First-principles data

GGA-PBEsol run on Cd3 Mg3 Se8 Zn2 (P-4, tetragonal), neutral magnesium vacancy (site 2 of 2), 32-atom cell, from the pure elements (remark: doubtful) finished: defect formation enthalpy ΔHf = 4.66 eV
HSE run on Hg3 Se2 Te4 Zn3 (Pmm2, orthorhombic), substitutional gold on the mercury site (site 2 of 3), 1 in 6 finished: theoretical largest spacing between adjacent energy levels near the Fermi level = 0.411 eV, theoretical energy separation between the highest filled and lowest empty states = 0.000 eV
TASK run on BaAg2HfSe4 (I222) finished: mh* (harmonic average over directions) = 0.402 m_0
HISS run on Cr1 Ge2 Li1 O6 (C2/c, monoclinic), (001) slab, 5.1 Å film finished: largest atomic spin magnetic moment = 2.504 μB
r²SCAN run on S2 Se2 Y3 (C2/m, monoclinic) finished: near-Fermi-level density of states (DOS, window half-width ≈ 0.2 eV) = 0.251 states/eV per atom
PET-OMAD-S (machine-learned potential) run on In3 Rh2 Sc3 (P-62m, hexagonal) finished: lowest optical phonon frequency at Γ (imaginary shown as negative) = 100.1 1/cm
r²SCAN run on Ca1 Si3 (I4/mmm, tetragonal), substitutional arsenic on the silicon site (site 2 of 2), 1 in 48 finished: near-Fermi-level density of states (DOS, window half-width ≈ 0.4 eV) = 0.308 states/eV per atom
r²SCAN run on Hf1 K2 O6 Te1 (Fm-3m, cubic), neutral hafnium vacancy, 40-atom cell finished: net spin magnetic moment per cell = 3.999 μB, largest atomic spin magnetic moment = 0.368 μB
r²SCAN run on Co1 Hf1 Ni1 Si3 (R3m, rhombohedral) finished: unit-cell parameter a = 3.864 Å, unit-cell parameter c = 20.08 Å
rev-vdW-DF2 run on Ba1 Rh2 Zn1 (R3m, rhombohedral), (11-20) slab, 8.7 Å film finished: vacuum work function = 3.37 eV
HISS run on Sc2MnGe2 (P4/mbm), (100) surface, 9.8 Å film (remark: not the ground state) finished: near-Fermi-level density of states (DOS, window half-width ≈ 0.2 eV) = 0.326 states/eV per atom, DOS spin polarization near EF = 10.44 %, largest atomic spin magnetic moment = 4.528 μB
HSE run on Cd6HgTe7 (P1) finished: theoretical largest spacing between adjacent energy levels near the Fermi level = 1.248 eV, theoretical energy separation between the highest filled and lowest empty states = 1.248 eV